Simulation summary

Cu(111) surface carrying 4.6 adsorbed nitrogen atoms per nm², with no termination before adsorption, 0.66 nm² surface cell
functional: rev-vdW-DF2//r2SCAN+rVV10
remark: a rebuilt layer, which a real surface needn't reach; r2SCAN+rVV10 missed its lab check on level shifts
work function Φ: 5.32 eV
ΔWF vs. unmodified surface: 0.26 eV

a-SiO<sub>2</sub> with an OH site density of 4.1 sites/nm², MoCl5 adsorbed on a full inhibitor layer of 1,3-diisopropylimidazol-2-ylidene (bound by IiPr + H* → C9H17N2*; 0.7 per nm²), lateral cell area 1.45 nm², under 10 Pa of gas
functional: transition-state theory on optB88-vdW//r2SCAN+rVV10
remark: not checked against measurements; one patch of a glass that a learned potential made; the slab has a lower form; with estimated vibrations
log10 of the equilibrium fractional coverage by the intact molecule at 400 °C, ignoring reactions: 0.0

h-BN-like GaN with 33.3% Y substitution on the cation sublattice, layers constrained to be planar, epitaxial constraint: wurtzite-phase (0001), biaxial strain +1%, single quasirandom configuration, Ga<sub>32</sub>Y<sub>16</sub>N<sub>48</sub>
functional: HSE06 on r2SCAN+rVV10 geometries
remark: not checked against measurements
energy above the wurtzite film: 291.1 meV per formula unit

gaseous TeO2, name: tellurium dioxide
functional: B2GP-PLYP-D3(BJ)//ωB97X-D3(BJ)
remark: not checked against measurements
ionisation energy (vertical): 11.21 eV
adiabatic ionization potential: 10.89 eV
vertical electron affinity: 1.85 eV
anion vertical detachment energy: 2.06 eV

water attack on cluster-modeled SiGe (Si(GeH<sub>3</sub>)<sub>3</sub>-GeH<sub>3</sub>) with Si-Ge bond rupture in aqueous solution, microsolvated by 3 additional waters, in pure water, direct adduct-free channel
functional: r2SCAN-D4/SMD//B3LYP-D4
remark: this method missed its lab check
ΔG(separated reactants → reactant complex) at 25 °C: 20.2 kJ mol⁻¹
free energy at 25 °C of the bond-cleaved intermediate with a new group on the centre, relative to the isolated reactants: 105.4 kJ mol⁻¹
free energy of the second transition state (2 hydrogen transfers) with respect to the isolated reactants at 25 °C: 96.6 kJ mol⁻¹
G<sub>rel</sub> of the product complex (25 °C, reference: infinitely separated reactants): -8.5 kJ mol⁻¹

an O vacancy near the interface of amorphous ZrO2 on amorphous Al2O3, 1.8 Å into the amorphous ZrO2 from interface 1, at a site bonded to 4 Zr, Fermi level at the VBM of amorphous ZrO2, against O2 molecules
functional: DFT-r2SCAN
remark: one site in one model; a lower structure may be missing; not checked against measurements
formation energy for a defect charge of +2: -1.63 eV

gaseous GaCl(OH2), name: aquachlorogallium
functional: ωB97X-D3(BJ)
distance between Ga and Cl: 2.276 Å
distance between Ga and O: 2.492 Å
θ(Cl–Ga–O): 79 degrees

the reaction CH2C(CH2)O* → CH2C(CH)O* + H* on Ru(10-15)
functional: r2SCAN+rVV10//rev-vdW-DF2
remark: the same calculation in rev-vdW-DF2 missed its lab check
forward activation barrier from the adsorbed reactant: 0.57 eV

a free-standing (110) film of 6 cation layers cut from tetragonal (P42/nmc) Hf0.5Zr0.5O2, indexed on a 3.6 × 3.6 × 5.2 Å cell, Hf and Zr in alternate planes, bare
functional: PBEsol on r2SCAN+rVV10 geometries
remark: not checked against measurements
parent bulk phase energy with the monoclinic (P21/c) bulk set to zero: 106.6 meV per cation

polar orthorhombic (Pca21) HfO2, (111) film at -2% biaxial strain, uniform polarization reversal with oxygen crossing the cation planes, through Pbcm
functional: r2SCAN+rVV10
remark: this method missed its lab check; real films switch at far lower fields
intrinsic coercive field from max. dE/dP along the path, forward switching: 16.5 MV/cm
ideal coercive field from the steepest point of the switching energy profile, backward: 16.5 MV/cm

AlCl3 on OH-terminated 4H-SiC(0001), all top-layer Si dangling bonds capped by OH, coverage 1.02 per nm², intact
functional: HSE06-D3//r2SCAN+rVV10
remark: not checked against measurements; an idealized termination; counts from the monomer, though the vapour can be largely dimers
adsorption energy (negative if bound): -1.84 eV

B4 GaN with 2.08% cation deficiency and 2.08% nitrogen deficiency in the form of charge-compensating vacancies, Ga<sub>47</sub>N<sub>47</sub> cell relaxed to zero stress, P reversal in 48 f.u., lowest-energy path obtained with no constraints imposed
functional: r2SCAN+rVV10
remark: not checked against measurements
energy barrier to polarisation reversal, ΔE<sub>b</sub>: 104.3 meV per formula unit

gaseous InCl2Br, name: bromodichloroindium
functional: ωB97M-V//ωB97X-D3(BJ)
remark: not checked against measurements
ionisation energy (vertical): 11.12 eV
adiabatic ionization potential: 10.59 eV
vertical electron affinity: 1.12 eV
adiabatic electron affinity (AEA): 2.43 eV
anion vertical detachment energy: 3.44 eV

bare W(110), full inhibitor layer of thiophene (bound by thiophene → C4H4S*), 1.48 nm² cell, 2.7 molecules per nm²
functional: r2SCAN+rVV10
work function Φ: 3.56 eV

hydroxylated monoclinic ZrO2(-111), with 4.5 bridging OH per nm², reaction [C4H9O]* + Ru(tmm)(CO)3 → [C4H9O]Ru(tmm)(CO)2* + CO (Ru(tmm)(CO)3 = tricarbonyl(trimethylenemethane)ruthenium) at a full inhibitor layer of butanal (bound by butanal + H* → C4H9O*; 3.0 per nm²), 1.33 nm² cell
functional: r2SCAN+rVV10
remark: not checked against measurements
reaction energy to the adsorbed products, relative to the separated reactants: 1.49 eV

the reaction WCl6(g) + 5 SiH3CH3(g) → WSi2(s) + 3 SiCl2(g) + 15/2 H2(g) + 5 CH3(g)
functional: RPBE//rev-vdW-DF2
remark: this method missed its lab check, putting depositions too far uphill
E<sub>elec</sub>(products) − E<sub>elec</sub>(reactants): 9.82 eV
ΔG at 200 °C with each gas at 1 bar: 2.80 eV
ΔG at 300 °C with each gas at 1 bar: 1.54 eV
ΔG at 400 °C with each gas at 1 bar: 0.26 eV